Computed values

At the r²SCAN with its own U and V level, GaMo4S8 [No. 216] (with r2SCAN cell and atomic positions) shows a Mo spin moment of 0.37 μB.
According to optB88-vdW, Ir3Ge7-type Mo3Sb7 has a Mo spin moment of 0.00 μB.